DFT results

GGA-PBEsol run on Pb5SSe2Te2 [I4mm], (100) surface, 9.3 Å film finished: calculated smallest direct gap = 0.620 eV
HISS run on Cd₃Zn₂Se₂Te₃ [Imm2], (100) face, 8.7 Å thin film finished: calculated smallest direct gap = 2.431 eV
HSE06@PBE run on PbCdSe2 [P63mc] finished: calculated smallest direct gap = 1.858 eV
HSEsol run on strontium magnesium zinc fluoride (SrMgZn₂F₈) [Cmmm], (010) face, 10.6 Å thin film finished: calculated smallest direct gap = 6.537 eV
HSE06 hybrid DFT run on cesium yttrium cadmium bromide (CsYCdBr₆) [P312], (11-20) face, 3.6 Å thin film finished: calculated smallest direct gap = 4.809 eV
HSE06 hybrid DFT run on cesium thorium iodide (Cs₂ThI₆) [Fm-3m], (111) face, 20.6 Å thin film finished: calculated smallest direct gap = 4.108 eV
r2SCAN meta-GGA run on magnesium cadmium zinc selenide (MgCdZn₂Se₄) [Cm], (010) face, 8.2 Å thin film finished: calculated smallest direct gap = 2.425 eV
r2SCAN meta-GGA run on rubidium lithium zinc oxide (RbLiZnO₂) [I-4m2] finished: calculated smallest direct gap = 2.954 eV
HSE06 hybrid DFT run on titanium platinum nickel silicide (Ti₃Pt₂NiSi₃) [Imm2], (100) face, 8.1 Å thin film finished: calculated smallest direct gap = 0.247 eV
HSE06+D3(BJ) run on Sn₄GeSSe₉ [Cm], isolated sheet, 2 monolayers finished: calculated smallest direct gap = 1.107 eV
DFT-LDA run on perovskite yttrium scandate, (001) face, 8.1 Å thin film finished: calculated smallest direct gap = 3.576 eV
HSE06 hybrid DFT run on MgCdSSe [Pm], (010) face, 6.2 Å thin film finished: calculated smallest direct gap = 3.188 eV